compound	symmetry	case	theory	remark	density of states within about 0.4 eV of the Fermi level [states/eV per atom]
tungsten molybdenum rhenium sulfide (WMo2ReS8)	Imm2	N_S (site 4 of 4), dopant: N, 12.5%	rSCAN	-	0.091
Ta-W compound TaW2	Fmmm	Nb_W, -1.2% biaxial strain in the (001) plane (cubic {110}), 4.17% Nb substitution	r2SCAN	-	0.497
simple cubic Ge	-	-	LAK	-	0.430
Pt3TeSe5	P3m1	Ga substituting for Pt (site 2 of 3), 1 in 12	rev-vdW-DF2	-	0.270
Hf-Zr-W compound HfZrW4	F-43m	Zr_Hf×, 24 atoms per supercell	revPBE	-	0.484
YLuB4C4	P4/m	C_i×, 40 atoms per supercell	rev-vdW-DF2	-	0.151
MgScB4	Pmmm	neutral Mg vacancy, 24-atom cell	RPBE	-	0.206
PbSiGe2	Pmn2_1	-	r2SCAN	-	0.084
SnPt3S3Se3Te2	Pm	-	r2SCAN	-	0.142
Ta-Ru compound TaRu3	Pm-3m	-	LDA (VWN)	-	1.112
C11b NbSi2	I4/mmm	Zr substituting for Nb, 1 in 9	PBE	-	0.365
PtSSe	C2/m	Sb_Pt (next to 2 S and 4 Se), dopant: Sb, 8.33%	r²SCAN+rVV10	-	0.140
WMo2TaN4	P-6m2	neutral N vacancy (next to 3 Mo and 3 Ta), 32-atom cell	r2SCAN	-	0.365
hafnium molybdenum sulfide (HfMoS4)	P-6m2	Mo_Hf×, 24 atoms per supercell	PBE	-	0.310
bcc Ta	-	Nb_Ta, site fraction 1/32	r2SCAN	-	1.292
Ti2Nb2CN3	I4/mmm	B substituting for N (next to 2 Nb and 4 Ti), 1 in 12	LDA	-	0.399
barium strontium silicide (Ba2SrSi6)	P-1	K_Ba, site fraction 1/8	PBE	-	0.312
Pt5NiGe3Si	Amm2	As substituting for Ge (7-fold site), 1 in 9	PBEsol	-	0.404
Pb2CGe	R3m	N_C, dopant: N, 14.3%	PBE	-	0.314
calcium nickel hydride (CaNiH3)	Pm-3m	Pb_Ca, site fraction 1/8	r2SCAN	-	0.172
TaMoSSe3	P3m1	As_S, site fraction 1/4	rev-vdW-DF2	-	0.467
Ni2GeSi	Pmm2	-	PBE	-	0.316
sodium oxide (NaO3)	I4/mcm	-	LAK	doubtful	0.548
lutetium osmium boride (LuOs3B2)	P6/mmm	-	PBEsol	-	0.562
SnSi2Ge3	P3m1	Bi_Si (site 2 of 2), site fraction 1/8	LAK	-	0.124
Ti2SiGe	Pmmm	-	LDA (VWN)	-	0.641
Ti-Ni-In compound TiNi2In	Fm-3m	-	WC	-	0.805
B2 AlRu	Pm-3m	Nb_Al, dopant: Nb, 25%	rev-vdW-DF2	-	0.534
titanium tantalum niobium nitride (TiTaNb2N4)	P3m1	Bi_Ta, site fraction 1/4	LDA	-	0.330
zirconium vanadium nitride (Zr2VN3)	P-3m1	C_N (next to 3 V and 3 Zr), site fraction 1/12	LDA	doubtful	0.438
ScNbSi4	I4/mmm	W substituting for Nb, 1 in 4	PBE	-	0.545
cobalt nickel silicide (CoNi3Si4)	Pm	Al_Ni (site 2 of 3), (100) biaxial strain ε_∥ = +2% (ordered-cell indexing), 16.7% Al	LDA	-	0.333